Simulation summary

DFT (r2SCAN) predicts that CaSb$_3$O(PO$_4$)$_3$ [P2$_1$/m, No. 11] has an electron mass parallel to the b-axis of 0.46 m_e, an electron m* at 10° relative to [101] of 2.6 m_e and an electron m* at 6° relative to [10$\bar{1}$] of 6.1 m_e.